Computed values

the gas-phase dissociative electron attachment e⁻ + Ta(NtBu)(OH) → Ta(NtBu) + OH⁻ was studied in B2GP-PLYP-D3(BJ)//ωB97X-D3(BJ) (remark: not checked against measurements), where its thermochemical threshold energy at 0 K equals 3.33 eV.
Within B2GP-PLYP-D3(BJ)//ωB97X-D3(BJ), electron-impact cracking of CH$_2$Cl gas to CH$_2$⁺ + Cl + 2e⁻ (remark: not checked against measurements) is found to have a thermochemical threshold energy at 0 K of 14.23 eV.
Within ωB97M-V//ωB97X-D3(BJ), the gas-phase ion-pair formation e⁻ + WCp(CO)2 → W(CO)2⁺ + Cp⁻ + e⁻ (remark: not checked against measurements; a ground state's spin is unsure) is found to have a thermochemical threshold energy at 0 K of 10.36 eV.
the gas-phase dissociative electron attachment e⁻ + SiPhF2 → SiF2⁻ + Ph was studied in PBE0-D3(BJ)//ωB97X-D3(BJ) (remark: not checked against measurements), where its thermochemical threshold energy at 0 K equals 1.86 eV.
the gas-phase dissociative electron attachment e⁻ + RuI(CO)2 → Ru(CO)2⁻ + I was studied in B2GP-PLYP-D3(BJ)//ωB97X-D3(BJ) (remark: not checked against measurements), where its thermochemical threshold energy at 0 K equals 1.30 eV.
Within CCSD(T)//ωB97X-D3(BJ), the gas-phase dissociative ionization e⁻ + Sb(SH) → Sb⁺ + SH + 2 e⁻ (remark: not checked against measurements; an atom's spin-orbit lowering may be too small) is found to have a thermochemical threshold energy at 0 K of 10.94 eV.
Within PBE0-D3(BJ)//ωB97X-D3(BJ), the gas-phase dissociative ionization e⁻ + Rh(MeCp)(CO)2 → Rh(CO)2 + MeCp⁺ + 2 e⁻ (remark: not checked against measurements; a ground state's spin is unsure) is found to have a thermochemical threshold energy at 0 K of 11.54 eV.
Within r²SCAN-D4//ωB97X-D3(BJ), electron-impact cracking of CrO$_2$F gas to CrOF⁺ + O + 2e⁻ (remark: not checked against measurements) is found to have a thermochemical threshold energy at 0 K of 14.51 eV.
Within B2GP-PLYP-D3(BJ)//ωB97X-D3(BJ), the gas-phase ion-pair formation e⁻ + TaCl3(OMe) → TaCl2(OMe)⁺ + Cl⁻ + e⁻ (remark: not checked against measurements) is found to have a thermochemical threshold energy at 0 K of 7.59 eV.
the ionizing collision of an electron with a free FeH molecule yielding Fe + H⁺ + 2e was studied in r²SCAN-D4//ωB97X-D3(BJ) (remark: not checked against measurements), where its thermochemical threshold energy at 0 K equals 15.91 eV.
the gas-phase dissociative ionization e⁻ + Si(OMe)(OEt) → Si(OMe) + OEt⁺ (rearranged) + 2 e⁻ was studied in ωB97M-V//ωB97X-D3(BJ) (remark: not checked against measurements), where its thermochemical threshold energy at 0 K equals 11.05 eV.
CuCl⁻ formation from gaseous CuCl(N$_2$) by electron-induced dipolar dissociation with loss of N$_2$⁺ was studied in CCSD(T)//ωB97X-D3(BJ) (remark: not checked against measurements), where its thermochemical threshold energy at 0 K equals 15.42 eV.
the ionizing collision of an electron with a free MoBr$_3$ molecule producing MoBr$_2$ + Br⁺ + 2e was studied in CCSD(T)//ωB97X-D3(BJ) (remark: not checked against measurements), where its thermochemical threshold energy at 0 K equals 14.96 eV.
Within ωB97M-V//ωB97X-D3(BJ), the gas-phase ion-pair formation e⁻ + HfF4(PMe3) → HfF3(PMe3)⁺ + F⁻ + e⁻ (remark: not checked against measurements) is found to have a thermochemical threshold energy at 0 K of 8.93 eV.
the gas-phase electron-impact dissociative ionization BeO + e⁻ → Be⁺ + O + 2e⁻ was studied in B2GP-PLYP-D3(BJ)//ωB97X-D3(BJ) (remark: not checked against measurements), where its thermochemical threshold energy at 0 K equals 13.52 eV.
the gas-phase dissociative ionization e⁻ + BCl(AsH3) → BCl + AsH3⁺ + 2 e⁻ was studied in PBE0-D3(BJ)//ωB97X-D3(BJ) (remark: not checked against measurements; the neutral has a lower form), where its thermochemical threshold energy at 0 K equals 9.79 eV.
Within B2GP-PLYP-D3(BJ)//ωB97X-D3(BJ), the gas-phase dissociative ionization e⁻ + LaMe2(OH) → LaMe(OH) + CH3⁺ + 2 e⁻ (remark: not checked against measurements) is found to have a thermochemical threshold energy at 0 K of 12.31 eV.
Within ωB97M-V//ωB97X-D3(BJ), the gas-phase ion-pair formation e⁻ + MoFCl4 → MoFCl3⁺ + Cl⁻ + e⁻ (remark: not checked against measurements) is found to have a thermochemical threshold energy at 0 K of 7.45 eV.
Within B2GP-PLYP-D3(BJ)//ωB97X-D3(BJ), the gas-phase dissociative ionization e⁻ + c-C6H12 → C6H11 (SMILES [CH]1CCCCC1) + H⁺ + 2 e⁻ (parent molecule: cyclohexane) (remark: this method's mean absolute error is over its lab check's limit) is found to have a thermochemical threshold energy at 0 K of 17.67 eV.
Within ωB97M-V//ωB97X-D3(BJ), H atom elimination from ZrH$_2$ upon gas-phase electron capture to leave the ZrH⁻ anion (remark: not checked against measurements) is found to have a thermochemical threshold energy at 0 K of 2.30 eV.
Within ωB97M-V//ωB97X-D3(BJ), the gas-phase dissociative ionization e⁻ + WPhCl5 → WCl5 + Ph⁺ + 2 e⁻ (remark: not checked against measurements; far from the other functionals) is found to have a thermochemical threshold energy at 0 K of 9.34 eV.
the gas-phase dissociative electron attachment e⁻ + YMe2(OH) → YMe(OH)⁻ + CH3 was studied in PBE0-D3(BJ)//ωB97X-D3(BJ) (remark: not checked against measurements), where its thermochemical threshold energy at 0 K equals 1.90 eV.
the gas-phase dissociative electron attachment e⁻ + InMe(OMe) → InMe + OCH3⁻ was studied in B2GP-PLYP-D3(BJ)//ωB97X-D3(BJ) (remark: not checked against measurements), where its thermochemical threshold energy at 0 K equals 0.35 eV.
the gas-phase ion-pair formation e⁻ + Al(CH2tBu)Cl2 → Al(CH2tBu)Cl⁺ + Cl⁻ + e⁻ was studied in PBE0-D3(BJ)//ωB97X-D3(BJ) (remark: not checked against measurements), where its thermochemical threshold energy at 0 K equals 7.84 eV.